1. monoclinic HfO2 in P21/c, Ba on Hf's site next to W on Hf's site, charge +1, spin 1/2, about C1 symmetry, nucleus: Ba with 8 O at 2.41 to 3.27 Å, part of the defect, 4.43 Å from the atom with the most spin: DD-PBE0 on HSE06 geometries (remark: a lower, rearranged state exists; the isotropic part lacks core polarization) isotropic ¹³⁷Ba hyperfine coupling a 80.2 MHz, axial ¹³⁷Ba hyperfine coupling b (A∥ = a + 2b) 26.6 MHz